Simulation summary

Crystal; Space group; experiment; Method; Remark; Result
rock-salt magnesium monosulfide; Fm-3m; density = 2.68 g/cm³ (cubic, theoretical density); DFT (PBEsol); -; "density ρ 2.69 g/cc; E_hull (compound itself excluded from the hull) -748 meV per atom"
Se1 Te1 Ti1; P3m1; -; HSE06 with spin-orbit coupling; -; calculated bandgap energy 0.00 eV
Be1 Ni15 Si24; P3m1; -; DFT (r2SCAN); -; "density ρ 5.07 g/cc; E_hull (compound itself excluded from the hull) 41 meV per atom; atomisation energy per atom 4.99 eV per atom; density of states at the Fermi level 0.23 per eV per atom"
C3 La2 N6; C2/c; -; DFT (r2SCAN); -; bulk modulus B 90 GPa
Ba1 O9 Si4; P321; -; DFT (r2SCAN); -; high-frequency dielectric constant ε∞ (r2SCAN) 2.86
B2 Ga1 Lu1 O6; R-3; -; DFT (r2SCAN); -; bulk modulus B 185 GPa
Ba8RuNb7O28; P1; -; DFT (r2SCAN); the magnetic order is undecided; magnetization M 0.02 μB per atom
ScZr2N2; Immm; -; DFT (r2SCAN); -; bulk modulus B 163 GPa